Calculations on gaseous Fe(OAc)3⁺ (triplet, cation of: tris(acetato)iron) with B2GP-PLYP-D3(BJ)//ωB97X-D3(BJ) (remark: the quintet is spin-contaminated, so the true gap may differ much; spin-contaminated) yield an electronic energy of the quintet relative to the triplet of 0.71 eV.